[DFT-r2SCAN] Ba6 Cl2 O12 Pt1 Ru2 [#164]: average QTAIM charge of Ba = 1.62 e, average QTAIM charge of Pt = 1.50 e, average QTAIM charge of Ru = 2.01 e, average QTAIM charge of O = -1.13 e, average QTAIM charge of Cl = -0.84 e
[r2SCAN+rVV10] C10H8I2N2O2Pb [#15]: average QTAIM charge of N = -0.71 e, average QTAIM charge of H = 0.11 e, average QTAIM charge of Pb = 1.20 e, average QTAIM charge of C = 0.19 e, average QTAIM charge of O = -0.67 e, average QTAIM charge of I = -0.61 e